compound, space group, functional, mean distance from Au to its 2 nearest neighbours [Å], mean distance from Ag to its 2 nearest neighbours [Å]
monoclinic In2AgAu5O4, #6, DFT (PBE), 2.065, 2.134